DFT results

At the r²SCAN level, RuIr3Rh4Mn4Si4 (P-43m) shows a V/N of 13.2 Å3/atom.
At the r²SCAN level, TiSnBr6 (Fm-3m) shows a V/N of 40.0 Å3/atom.